PBEsol gives LiIr3 (Imm2) (remark: not checked against measurements) an electron-phonon coupling constant λ of 0.444, a λtr (∥ a) of 0.483, a transport e-ph coupling strength in the b direction, λtr,b of 0.463, a transport electron-phonon coupling constant λtr along c of 0.473 and an ωln (log-averaged phonon frequency) of 15.9 meV.